Calculated properties

Within r2SCAN+rVV10, orthorhombic In4Se3S (Pmn21, no. 31) is found to have an In 5s PDOS per atom integrated over occupied states of 1.4, an In 5s-band center vs. VBM (occupied states) of -3.84 eV, an In 5p PDOS per atom integrated over occupied states of 1.3, a Se 4p PDOS per atom integrated over occupied states of 4.5, a Se 4p-band center vs. VBM (occupied states) of -2.49 eV and a S 3p PDOS per atom integrated over occupied states of 4.7. hexagonal La5AgBi3 (P63/mcm, no. 193) was studied in r2SCAN+rVV10, where its La 5d PDOS per atom integrated over occupied states equals 2.2, its La 5d-band center vs. EF (occupied states) equals -1.75 eV, its La 4f PDOS per atom integrated over occupied states equals 0.1, its La 4f-band center vs. EF (occupied states) equals -1.60 eV, its Ag 4d PDOS per atom integrated over occupied states equals 9.7 and its Ag 4d-band center vs. EF (occupied states) equals -5.37 eV.